We ran transition-state theory on r²SCAN+rVV10 on HfCl4 adsorbed on a full inhibitor layer of aniline (bound by aniline → C6H6N* + H*; 1.4 per nm²) on dried amorphous SiO2, with strained, exposed Si and 1.4 free OH per nm² (1.45 nm² cell, gas at 10 Pa) (remark: not checked against measurements; one patch of a glass that a learned potential made; the slab has a lower form; with estimated vibrations) and found that its log10 of the equilibrium fractional coverage by the intact molecule at 250 °C, ignoring reactions is -2.4. We ran transition-state theory on r²SCAN+rVV10 on tetrakis(dimethylamido)hafnium adsorbed on a full inhibitor layer of aniline (bound by aniline → C6H6N* + ½ H2; 2.0 per nm²) on bare W(110) surface (1.48 nm² supercell, gas pressure 10 Pa) (remark: not checked against measurements; its electronic state is in doubt; with estimated vibrations) and found that its log10 of the equilibrium fractional coverage by the intact molecule at 250 °C, ignoring reactions is -6.3. When HfCl4 adsorbed on a full inhibitor layer of butanoic acid (bound by nPrCOOH + NH2* → C4H7O2* + NH3; 4.3 per nm²) on non-crystalline Si₃N₄ with 4.3 surface NH₂ and 4.3 surface NH per square nanometer (1.16 nm² supercell, gas pressure 10 Pa) is calculated with transition-state theory on optB88-vdW//r²SCAN+rVV10 (remark: not checked against measurements; one patch of a glass that a learned potential made; the slab has a lower form; with estimated vibrations), the log10 of the equilibrium fractional coverage by the intact molecule at 250 °C, ignoring reactions is -3.5. We ran transition-state theory on optB88-vdW//r²SCAN+rVV10 on (benzene)(1,3-cyclohexadiene)ruthenium adsorbed on a full inhibitor layer of (dimethylamino)trimethylsilane (bound by SiMe3(NMe2) → SiC5H14N* + ½ H2; 1.9 per nm²), less one molecule per cell, on bare Ru(0001) surface (1.57 nm² supercell, gas pressure 10 Pa) (remark: not checked against measurements; with estimated vibrations) and found that its log10 of the equilibrium fractional coverage by the intact molecule at 250 °C, ignoring reactions is 0.0.